Computed values

According to r2SCAN+rVV10, a surface Mo atom (bonded to 10 Mo, and to O of the adsorbate; 0.1 Å above the adsorbate-free surface's top heavy atom; one of 2 alike) beside intact adsorbed EtOH on bare Mo(110) slab (surface concentration Γ = 0.89 nm⁻²) has a length of the shortest molybdenum–molybdenum bond of 2.67 Å, a maximum bond distance r_max(Mo–Mo) of 3.18 Å and a Mo(surface)-O(adsorbate) bond distance of 2.39 Å.